Relaxed structures from a DFT study of the reaction TiBr4* → TiBr3* + Br* on Al-terminated Al3Ti(110) precovered with 3.6 CH3CH(CH2)CH3 per nm²

They can include metastable forms and reference structures, such as a clean host or a free molecule. Learned potentials proposed many of the starting structures, and made any amorphous part.

A slab (Al66C20H45Ti18), relaxed in rev-vdW-DF2 with the first 48 atoms held:
149
Lattice="10.842 0 0 -2.7105 12.9145 0 0 0 27.5" pbc="T T F"
Al 1.355 2.152 6
Al 4.066 2.152 6
Al 6.776 2.152 6
Al 9.487 2.152 6
Al -1.355 6.457 6
Al 1.355 6.457 6
Al 4.066 6.457 6
Al 6.776 6.457 6
Al -1.355 10.762 6
Al 1.355 10.762 6
Al 4.066 10.762 6
Al 6.776 10.762 6
Al 0 0 7.355
Ti 2.711 0 7.355
Al 5.421 0 7.355
Ti 8.132 0 7.355
Ti 0 4.305 7.355
Al 2.71 4.305 7.355
Ti 5.421 4.305 7.355
Al 8.132 4.305 7.355
Al 0 8.61 7.355
Ti 2.711 8.61 7.355
Al 5.421 8.61 7.355
Ti 8.131 8.61 7.355
Al 1.355 2.152 8.71
Al 4.066 2.152 8.71
Al 6.776 2.152 8.71
Al 9.487 2.152 8.71
Al -1.355 6.457 8.71
Al 1.355 6.457 8.71
Al 4.066 6.457 8.71
Al 6.776 6.457 8.71
Al -1.355 10.762 8.71
Al 1.355 10.762 8.71
Al 4.066 10.762 8.71
Al 6.776 10.762 8.71
Ti 0 0 10.066
Al 2.711 0 10.066
Ti 5.421 0 10.066
Al 8.132 0 10.066
Al 0 4.305 10.066
Ti 2.71 4.305 10.066
Al 5.421 4.305 10.066
Ti 8.132 4.305 10.066
Ti 0 8.61 10.066
Al 2.711 8.61 10.066
Ti 5.421 8.61 10.066
Al 8.131 8.61 10.066
Al 9.485 2.152 11.295
Al -1.36 10.758 11.348
Al 1.359 6.451 11.362
Al 4.065 6.45 11.386
Al 6.77 6.457 11.366
Al 4.066 10.768 11.361
Al 6.772 10.76 11.393
Al 1.334 2.138 11.453
Al 4.067 2.148 11.46
Al 6.793 2.171 11.476
Al -1.357 6.468 11.48
Al 1.36 10.763 11.492
Ti 8.142 0 12.741
Ti -0.002 4.317 12.736
Ti 5.421 4.312 12.742
Ti -0.022 12.898 12.739
Ti 2.722 8.602 12.755
Ti 8.111 8.614 12.758
Al 8.129 12.895 12.88
Al 5.403 0.084 13.042
Al 2.697 4.198 13.007
Al 8.138 4.353 12.96
Al 0.002 8.602 13.004
Al 5.413 8.615 12.953
Al 9.498 2.135 13.882
Al 1.382 6.437 13.987
Al 4.064 6.447 14.013
Al 6.74 6.46 13.991
Al -1.383 10.756 13.961
Al 4.077 10.775 13.977
Al 6.76 10.759 14.039
Al 1.317 2.002 14.262
Al 6.835 2.2 14.308
Al 1.357 10.815 14.344
Al 4.034 2.192 14.353
Al -1.341 6.42 14.37
H 10.118 1.957 16.041
H -2.103 12.142 16.04
C 0.387 2.026 16.114
H 4.006 4.914 16.074
C 7.332 2.657 16.245
H 8.19 3.353 16.155
H 3.336 9.06 16.24
H 4.007 12.819 16.291
C 4.051 2.132 16.394
H 0.541 3.071 16.439
H 1.033 5.519 16.446
C 9.258 6.624 16.382
C 1.201 10.874 16.369
H 8.162 6.637 16.546
H 3.602 1.149 16.62
H 5.108 2.014 16.649
H 6.511 3.301 16.599
H -1.253 7.658 16.613
H 0.881 8.747 16.596
H 0.194 11.277 16.581
H 1.909 11.639 16.737
C -2.451 12.546 17.005
H 7.288 12.532 16.987
H 8.717 1.258 17.066
H 2.38 3.312 17.095
C 4.08 4.591 17.127
H 9.637 4.605 17.054
C 1.403 9.559 17.14
C 0.808 1.04 17.229
H 1.905 0.958 17.219
C 2.882 9.179 17.238
C 6.848 0.309 17.309
C 7.691 1.589 17.298
C 3.454 3.208 17.316
H 5.149 4.596 17.395
C -0.952 5.635 17.373
C 0.571 5.744 17.426
H 5.85 0.469 17.743
H 0.882 6.76 17.717
H 3.576 5.346 17.751
H 3.02 8.229 17.779
H 3.445 9.96 17.777
H -2.116 11.859 17.799
H 4.636 12.448 17.914
H 0.998 5.038 18.156
C 0.784 9.655 18.541
H -0.298 9.856 18.483
C 0.396 1.549 18.616
H 10.147 1.548 18.726
C 7.71 2.216 18.698
H 8.397 3.073 18.748
H 0.751 2.575 18.793
C 3.595 2.793 18.789
H 8.214 5.711 18.777
C 9.308 5.838 18.779
H 3.188 1.788 18.973
H 6.705 2.579 18.962
H 4.656 2.78 19.081
H -1.314 6.856 19.14
H 0.927 8.725 19.114
H 1.25 10.477 19.109
H 0.814 0.906 19.407
H 8.011 1.486 19.468
H 3.075 3.5 19.457
H 9.735 5.122 19.501
